First-principles data

## MnFe₃Se₄ [P4̄2m, no. 111]
PBEsol results
remark: without LO-TO splitting
top optical phonon: 306 cm-1

## K₃GaP₂ [C2/c, no. 15]
PBEsol results
remark: without LO-TO splitting
top optical phonon: 480 cm-1

## ZrFePt₄ [F4̄3m, no. 216]
SevenNet-0 (machine-learned potential) results
remark: without LO-TO splitting
top optical phonon: 267 cm-1

## V₂Ni₃ [Cmcm, no. 63]
PBEsol results
remark: without LO-TO splitting
top optical phonon: 295 cm-1

## Ir₄Co₅Ni [P4/mmm, no. 123]
SevenNet-0 (machine-learned potential) results
remark: without LO-TO splitting
top optical phonon: 242 cm-1

## ZnZr4In5 [P4/mmm]
PBEsol results
remark: without LO-TO splitting
top optical phonon: 190 cm-1

## LuAu₂ [P6/mmm, no. 191]
vdW-DF-cx results
remark: without LO-TO splitting
top optical phonon: 166 cm-1

## NaLiZnTe₂ [I4̄m2, no. 119]
r2SCAN results
remark: without LO-TO splitting
top optical phonon: 349 cm-1

## YAuCu₄ [F4̄3m, no. 216]
PBEsol results
remark: without LO-TO splitting
top optical phonon: 292 cm-1

## Sn₂AsTeSe₃ [C2, no. 5]
SevenNet-0 (machine-learned potential) results
remark: without LO-TO splitting
top optical phonon: 190 cm-1

## Ni₈Ge [I4/mmm, no. 139]
SevenNet-l3i5 (machine-learned potential) results
remark: without LO-TO splitting
top optical phonon: 254 cm-1

## Ca₃LaPd₄ [P4/mmm, no. 123]
r2SCAN results
remark: without LO-TO splitting
top optical phonon: 241 cm-1

## Mg₂Hg₅Se₂Te₅ [R3m, no. 160]
PET-OMat-S (machine-learned potential) results
remark: without LO-TO splitting
top optical phonon: 280 cm-1

## C3H5As3O8 [Cmc21]
rVV10 results
remark: without LO-TO splitting
top optical phonon: 3119 cm-1

## Mg2AgAuSe4 [Cmmm]
MACE-MPA-0 (machine-learned potential) results
remark: without LO-TO splitting
top optical phonon: 293 cm-1

## Mo₂SSe₃ [P3m1, no. 156]
r²SCAN+D3(BJ) results
remark: without LO-TO splitting
top optical phonon: 439 cm-1